Simulation summary

With r2SCAN+rVV10, we obtain for CsCl-type MgTl a formation energy of -0.04 eV per atom. In the lab, MgTl (Pm-3m) shows a formation enthalpy of -12 kcal/mol (298 K).
Calculations on antimony selenide iodide (C2/m, #12) with r2SCAN meta-GGA yield a formation energy of -0.35 eV per atom. Experimentally, SbSeI (Pnma) has a formation enthalpy of -22.3 kcal/mol (vapour pressure measurement).
Calculations on BaRu₂Sn₂ (Fddd, #70) with r2SCAN meta-GGA yield a formation energy of -0.27 eV per atom.
Calculations on ε-iron(III) oxyhydroxide with r2SCAN+U yield a formation energy of -1.48 eV per atom. Experiment gives FeO(OH) (goethite (α), Pnma) a formation enthalpy of -559.3 kJ/mol (298 K).
With r2SCAN+rVV10, we obtain for SiOF₂ (P2₁2₁2₁, #19) a formation energy of -3.29 eV per atom.
Calculations on ZrPtSn (Pnma, #62) with r2SCAN meta-GGA yield a formation energy of -0.81 eV per atom.
Calculations on Hf₂HgB₂Te (P3m1, #156) with DFT-LDA yield a formation energy of -0.62 eV per atom.
With r2SCAN+rVV10, we obtain for PdGaO₂ (R3̄m, #166) a formation energy of -1.48 eV per atom.
Calculations on Ca₄Al₈TeSe₁₅ (P2, #3) with r2SCAN meta-GGA yield a formation energy of -1.37 eV per atom.
With vdW-DF3-opt2, we obtain for Y₂CF₂ (R3̄m, #166) a formation energy of -2.52 eV per atom.
With r2SCAN meta-GGA, we obtain for Li₅BCH₂ (P6̄m2, #187) a formation energy of -0.33 eV per atom.
Calculations on Li₂SrMnF₆ (R3, #146) with r2SCAN+U yield a formation energy of -3.38 eV per atom.
Calculations on lithium aluminium chloride (Cmcm, #63) with r2SCAN+rVV10 yield a formation energy of -1.95 eV per atom.
With r2SCAN+rVV10, we obtain for LiIO₂F₂ (Imma, #74) a formation energy of -1.53 eV per atom.
Calculations on zavaritskite (bismuthyl fluoride) with r2SCAN+rVV10 yield a formation energy of -2.01 eV per atom.
Calculations on CdIn₂Te₃ (P3m1, #156) with r2SCAN+rVV10 yield a formation energy of -0.40 eV per atom.
With r2SCAN+rVV10, we obtain for cesium hexafluorovanadate(V) (R3̄, #148) a formation energy of -3.15 eV per atom.
With r2SCAN+rVV10, we obtain for KAgMgTe₂ (P2/m, #10) a formation energy of -0.87 eV per atom.
With r2SCAN meta-GGA, we obtain for Na₂LuZn₃Ge₃ (P3m1, #156) a formation energy of -0.30 eV per atom.
With r2SCAN meta-GGA, we obtain for CuHg₄ (Im3̄m, #229) a formation energy of 0.05 eV per atom.
With r2SCAN meta-GGA, we obtain for SrNb₂S₄ (Imm2, #44) a formation energy of -1.63 eV per atom.
With r2SCAN meta-GGA, we obtain for Ta₂WOs (Fm3̄m, #225) a formation energy of -0.35 eV per atom.
Calculations on CsAsO2 (Pc) with r2SCAN meta-GGA yield a formation energy of -1.61 eV per atom.
With r2SCAN+rVV10, we obtain for sodium metaniobate (phase Q) a formation energy of -2.78 eV per atom. As measured, NaNbO3 (rhombic, Pbcm) has a formation enthalpy of -1325 kJ/mol (298 K).
Calculations on Yb₂RhAg₃ (R3̄m, #166) with r2SCAN meta-GGA yield a formation energy of -0.36 eV per atom.
With r2SCAN meta-GGA, we obtain for BaSi₈ (R3̄m, #166) a formation energy of -0.07 eV per atom.
With r2SCAN+D4, we obtain for Ho4O5Br2 (P-4m2) a formation energy of -3.51 eV per atom.
Calculations on CsLiAl₂Sb₂ (P3m1, #156) with r2SCAN meta-GGA yield a formation energy of -0.43 eV per atom.
With r2SCAN meta-GGA, we obtain for LaB2C6 (Pmmm) a formation energy of -0.17 eV per atom.
With r2SCAN meta-GGA, we obtain for Li₅OsIrSi₃ (R3m, #160) a formation energy of -0.27 eV per atom.
Calculations on Lu₃CuSiS₇ (P6₃, #173) with r2SCAN meta-GGA yield a formation energy of -1.67 eV per atom.
Calculations on Sn₂TeI₂ (R3̄m, #166) with rev-vdW-DF2 yield a formation energy of -0.42 eV per atom.